Calculated properties

rhombohedral As2BaCu4 [R-3m, rhombohedral]
functional: r²SCAN
enthalpy of formation: -0.4 eV per atom

Sr3Pd2Sn3 [C2/m]
functional: PET-MAD-S 1.6 (machine-learned potential)
enthalpy of formation: -0.8 eV per atom

monoclinic C6Hf3Nb2Ta [C2/m, monoclinic]
functional: BEEF-vdW
remark: doubtful: it includes the strain energy of another functional's geometry
enthalpy of formation: -0.8 eV per atom

monoclinic NbPd6Pt2 [C2/m, monoclinic]
functional: PET-OMat-S (machine-learned potential)
enthalpy of formation: -0.3 eV per atom

MgTl2SiTe4 [I-42m]
functional: HSE
enthalpy of formation: -0.5 eV per atom

Zr2FePd [P4/mmm]
functional: r²SCAN-L
remark: doubtful: it includes the strain energy of another functional's geometry
enthalpy of formation: -0.4 eV per atom

tetragonal HfNiY [P4/nmm, tetragonal]
functional: r²SCAN
enthalpy of formation: -0.3 eV per atom

orthorhombic Ni8Si2Zn [Immm, orthorhombic]
functional: GGA-PBEsol
enthalpy of formation: -0.4 eV per atom

orthorhombic NbSSe3W [Pmn21, orthorhombic], two-dimensional (2D) nanosheet, 1L
functional: PET-OMat-S (machine-learned potential)
remark: doubtful: it includes the strain energy of another functional's geometry
enthalpy of formation: -0.8 eV per atom

monoclinic Al5Au3GaLa3 [Cm, monoclinic]
functional: r²SCAN
enthalpy of formation: -0.7 eV per atom

monoclinic Ba2S4Si [P21/m, monoclinic]
functional: HSE
enthalpy of formation: -1.8 eV per atom

tetragonal B4CO4 [I-4, tetragonal]
functional: LDA
remark: doubtful: it includes the strain energy of another functional's geometry
enthalpy of formation: -2.1 eV per atom

rhombohedral AgAu2Nb [R3m, rhombohedral]
functional: HSE
remark: doubtful: it includes the strain energy of another functional's geometry
enthalpy of formation: 0.0 eV per atom

monoclinic As2S3Sb4Te [Cm, monoclinic]
functional: r²SCAN-L
remark: doubtful: it includes the strain energy of another functional's geometry
enthalpy of formation: -0.2 eV per atom

Ca6NiSb2 [P-62m]
functional: SevenNet-l3i5 (machine-learned potential)
enthalpy of formation: -0.6 eV per atom

Ir2Co2NiAl5 [P2/m]
functional: HSE
remark: doubtful: it includes the strain energy of another functional's geometry
enthalpy of formation: -0.8 eV per atom

Ga5PAs3Sb [Cm]
functional: LDA
remark: doubtful: it includes the strain energy of another functional's geometry
enthalpy of formation: -0.3 eV per atom

orthorhombic Al3Hf2Pt3Zr [Amm2, orthorhombic]
functional: MS2
enthalpy of formation: -1.1 eV per atom

monoclinic La3Pd2Sn4 [C2/m, monoclinic]
functional: SOGGA
remark: doubtful: it includes the strain energy of another functional's geometry
enthalpy of formation: -0.9 eV per atom

orthorhombic CaO3Si [Cmcm, orthorhombic]
functional: HSE
enthalpy of formation: -2.8 eV per atom
lab value: CaO3Si (wollastonite, P-1): formation enthalpy -1630 kJ/mol (298 K, derived from reaction equilibria, phase equilibrium experiments)

rhombohedral Ir6Ta7 [R-3m, rhombohedral]
functional: r²SCAN+SOC
remark: doubtful: it includes the strain energy of another functional's geometry
enthalpy of formation: -0.6 eV per atom

InGaSSe [Pmn21]
functional: r²SCAN
remark: doubtful: it relaxed to a cell whose proportions differ from the given one's by over 8%
enthalpy of formation: -0.7 eV per atom

orthorhombic Au3Ba2 [Cmcm, orthorhombic]
functional: GGA-PBEsol
enthalpy of formation: -0.7 eV per atom

orthorhombic As2MgNi6P2 [Amm2, orthorhombic]
functional: LDA
remark: doubtful: it includes the strain energy of another functional's geometry
enthalpy of formation: -0.5 eV per atom